Calculated properties

Ni8PdAuSn2 [P-1] by BEEF-vdW → calculated bandgap energy 0.00 eV
Sc5Ru4In [P4/mmm] by r2SCAN+rVV10 → calculated bandgap energy 0.00 eV
Sc3RuCoGa4 [P-6] by DFT-r2SCAN → calculated bandgap energy 0.00 eV
L12 PtNi3 (111) surface [Pm-3m], d_slab = 6.2 Å by HSEsol → calculated bandgap energy 0.00 eV
orthorhombic SiAs2 [Pbam], freestanding sheet, layer count 2 by HISS → calculated bandgap energy 2.14 eV
Co3Ni8 (100) surface [C2/m], d_slab = 11.3 Å by HSEsol → calculated bandgap energy 0.00 eV
BaRu2O6 (11-20) surface [P-31m], d_slab = 5.3 Å by PBEsol+DMFT → calculated bandgap energy 0.27 eV
PtPd2Cu [Cmcm], (001) surface, 3.8 Å film by r2SCAN+D3(BJ) → calculated bandgap energy 0.00 eV
LaNiO6I (11-20) surface [P312], d_slab = 7.8 Å by DFT-r2SCAN → calculated bandgap energy 0.70 eV
Cs2TeCl4I2 (101) surface [I4/mmm], d_slab = 6.3 Å by HISS+SOC → calculated bandgap energy 2.93 eV
MoPd5, (10-10) film, about 8 Å thick ({11-20} on the underlying hexagonal axes), with Pt for the outermost Pd by DFT-r2SCAN → calculated bandgap energy 0.00 eV
V3PN [Cmcm], (110) surface, 11.7 Å film by DFT-HSE06 → calculated bandgap energy 0.00 eV [observed: bulk V3PN (filled Re3B type, Cmcm): band gap 0 eV (a metal, no gap)]